First-principles data

## 2H-MoS2 [P63/mmc], substitutional O impurity at the S site neighboring a substitutional Ti impurity at the Mo site, 2H phase, experimental lattice parameters, -2 charge state, Cs symmetry
DFT-r2SCAN results
bond length O-Ti (at the defect): 2.018 Å
net spin moment: 0 μB